Calculated properties

Ta3W2V (No. 123); DFT (r2SCAN); density of states within about 0.2 eV of the Fermi level 1.019 states/eV per atom; Drude plasma energy (mean over directions) 6.976 eV; Drude plasma energy (in the basal plane) 7.372 eV; Drude plasma energy (along c) 6.106 eV; resistivity times mean free path, ρλ (mean over directions) 5.969 10⁻¹⁶ Ω m²; resistivity times mean free path, ρλ (in the basal plane) 5.227 10⁻¹⁶ Ω m²